| Compound | Space group | System | Method | Result |
|---|---|---|---|---|
| orthorhombic CoNi₂Si₆ | Immm | (001) plane strained biaxially by +2.25% | GFN1-xTB (tight binding) | strain-induced change in total energy 6.111 meV/atom; mean in-plane stress σ∥ (positive = tensile) 2.550 GPa |
| tetragonal TiMoIr₃Co₃ | P4̄m2 | (001) plane strained biaxially by +1% | PET-MAD-S 1.6 (machine-learned potential) | strain-induced change in total energy 3.500 meV/atom; mean in-plane stress σ∥ (positive = tensile) 4.268 GPa |
| monoclinic TiW₃ | C2/m | +1% [010] uniaxial strain | EAM (force field) | strain-induced change in total energy 1.674 meV/atom; uniaxial stress (+ tensile, − compressive) 3.297 GPa |
| andalusite (Al₂SiO₅) | - | +4.5% [001] uniaxial strain | rigid-ion Morse (force field) | strain-induced change in total energy 16.05 meV/atom; uniaxial stress (+ tensile, − compressive) 10.58 GPa |
| Zr3TiO8 | I-42m | -1% biaxial strain in the (110) plane | rigid-ion Morse (force field) | strain-induced change in total energy 2.413 meV/atom; mean in-plane stress σ∥ (positive = tensile) -3.537 GPa |
| orthorhombic Si₂GeO₆ | C222 | (001) plane strained biaxially by +2.25% | SevenNet-l3i5 (machine-learned potential) | strain-induced change in total energy 5.400 meV/atom; mean in-plane stress σ∥ (positive = tensile) 2.596 GPa |
| trigonal InGaAlSb₃ | P3m1 | (0001) plane strained biaxially by -1.2% | PET-OMat-S+D3(BJ) (machine-learned potential) | strain-induced change in total energy 2.755 meV/atom; mean in-plane stress σ∥ (positive = tensile) -1.222 GPa |
| rocksalt PbSe | Fm3̄m | (110) plane strained biaxially by -0.8% | DFT (PBEsol) | strain-induced change in total energy 1.368 meV/atom; mean in-plane stress σ∥ (positive = tensile) -0.836 GPa |
| tetragonal K₂Ag₂SeTe | P4mm | (001) plane strained biaxially by -1% | DFT (PBEsol) | strain-induced change in total energy 1.076 meV/atom; mean in-plane stress σ∥ (positive = tensile) -0.477 GPa |
| tetragonal AuI | P4₂/ncm | +4.5% (001) biaxial strain, out-of-plane dimension fixed | PET-OMat-S+D3(BJ) (machine-learned potential) | strain-induced change in total energy 10.81 meV/atom; mean in-plane stress σ∥ (positive = tensile) 1.073 GPa |
| theta-Al₂O₃ | - | (001) plane strained biaxially by -1.5% | rigid-ion Morse (force field) | strain-induced change in total energy 3.691 meV/atom; mean in-plane stress σ∥ (positive = tensile) -4.245 GPa |
| tetragonal Co₄Hf₄Si₇ | I4/mmm | -3% (001) biaxial strain, out-of-plane dimension fixed | PET-MAD-S 1.6 (machine-learned potential) | strain-induced change in total energy 36.78 meV/atom; mean in-plane stress σ∥ (positive = tensile) -15.66 GPa |
| Cd2SeTe | R3m | -3% biaxial strain in the (0001) plane | PET-OMat-S+D3(BJ) (machine-learned potential) | strain-induced change in total energy 13.06 meV/atom; mean in-plane stress σ∥ (positive = tensile) -2.256 GPa |
| rhombohedral BiSb | R3m | (112̄0) plane strained biaxially by +4.5% | DFT (PBE) | strain-induced change in total energy 23.39 meV/atom; mean in-plane stress σ∥ (positive = tensile) 2.244 GPa |
| monoclinic Nb₆C₅ | C2/m | (001) plane strained biaxially by +2.4% | SevenNet-l3i5 (machine-learned potential) | strain-induced change in total energy 15.34 meV/atom; mean in-plane stress σ∥ (positive = tensile) 8.126 GPa |
| Hg2SeTe | P-4m2 | -4.5% uniaxial strain along [001] | DFT-LDA | strain-induced change in total energy 3.706 meV/atom; uniaxial stress (+ tensile, − compressive) -0.837 GPa |